Computed values

Crystal & Space group & System & Method & Result \\
\hline
NiCu2Ga5 & R-3m & (0001) surface, slab: large & r²SCAN & H adsorption energy (r2SCAN) -0.40 eV \\
Heusler Co$_{2}$MnGe(110) & - & slab: large & r²SCAN & H adsorption energy (r2SCAN) -0.92 eV; N adsorption energy (r2SCAN) -0.95 eV; hydrogen adsorption energy minus nitrogen adsorption energy with the r2SCAN meta-GGA functional 0.02 eV \\
Ni$_{4}$Ga$_{2}$Ge$_{5}$(0001) & No. 166 & slab: large & r²SCAN & H adsorption energy (r2SCAN) 0.19 eV; adsorption energy of CO calculated with the r²SCAN functional -0.62 eV; atomic hydrogen adsorption energy minus CO adsorption energy from the r²SCAN meta-GGA 0.81 eV \\
Ni$_{15}$Zn$_{12}$Al$_{2}$As$_{2}$(0001) & No. 166 & slab: large & r²SCAN & H adsorption energy (r2SCAN) 0.26 eV; adsorption energy of CO calculated with the r²SCAN functional -0.75 eV; atomic hydrogen adsorption energy minus CO adsorption energy from the r²SCAN meta-GGA 1.00 eV \\
Ni3Pt2Te & P4/nmm & (001) surface, slab: large & r²SCAN & H adsorption energy (r2SCAN) 0.06 eV; adsorption energy of CO calculated with the r²SCAN functional -0.05 eV; atomic hydrogen adsorption energy minus CO adsorption energy from the r²SCAN meta-GGA 0.12 eV \\
RuPtBi$_{6}$(001) & No. 31 & slab: large & r²SCAN & H adsorption energy (r2SCAN) 0.25 eV; adsorption energy of OOH calculated with the r²SCAN functional 3.68 eV; atomic hydrogen adsorption energy minus OOH adsorption energy from the r²SCAN meta-GGA -3.43 eV \\
Pd$_{2}$Bi$_{3}$(0001) & No. 194 & slab: large & r²SCAN & H adsorption energy (r2SCAN) 0.30 eV; adsorption energy of CO calculated with the r²SCAN functional -0.43 eV; atomic hydrogen adsorption energy minus CO adsorption energy from the r²SCAN meta-GGA 0.73 eV \\
Ni$_{9}$CdInSnN$_{3}$ & No. 38 & - & r²SCAN & H adsorption energy (r2SCAN) -0.44 eV \\